Computed values

1. hexagonal TiMoN2 in P63/mmc, #194, -1% biaxial strain parallel to (0001): DFT-LDA density of states within about 0.2 eV of the Fermi level 0.360 states/eV per atom, energy relative to the unstrained cell 4.545 meV/atom, mean in-plane stress, positive in tension -7.791 GPa
2. orthorhombic ScZr3Si4 in Imm2, #44, +3% biaxial strain in (001), no Poisson relaxation: DFT (PBE) density of states within about 0.2 eV of the Fermi level 0.507 states/eV per atom, energy relative to the unstrained cell 28.51 meV/atom, mean in-plane stress, positive in tension 8.197 GPa
3. trigonal NbSbBr in P3m1, #156, +0.5% biaxial strain parallel to (0001): PBE+D3(BJ) density of states within about 0.2 eV of the Fermi level 0.712 states/eV per atom, mean Fermi velocity 3.435 10⁵ m/s, energy relative to the unstrained cell 0.658 meV/atom, mean in-plane stress, positive in tension 0.813 GPa
4. Hf2TiIrSi4 in Pm, -1.5% uniaxial strain along [010]: r2SCAN meta-GGA density of states within about 0.2 eV of the Fermi level 0.390 states/eV per atom, energy relative to the unstrained cell 1.779 meV/atom, uniaxial stress, positive in tension -2.540 GPa
5. tetragonal ZrLiPb2 in P4/nmm, #129: DFT (PBEsol) density of states within about 0.2 eV of the Fermi level 0.540 states/eV per atom
6. cubic PtPdSi in F-43m, #216: DFT (PBE) density of states within about 0.2 eV of the Fermi level 0.475 states/eV per atom, mean Fermi velocity 6.219 10⁵ m/s
7. cubic InBTeF4 in F-43m, #216, in the InBSeF4 lattice: DFT (PBEsol) density of states within about 0.2 eV of the Fermi level 0.053 states/eV per atom
8. tetragonal La2CoAlO6 in P4/mmm, #123, under an applied pressure of 5 GPa: DFT (PBE) density of states within about 0.2 eV of the Fermi level 0.310 states/eV per atom, spin polarisation near the Fermi level -65.15 %, largest spin moment on one atom 0.538 μB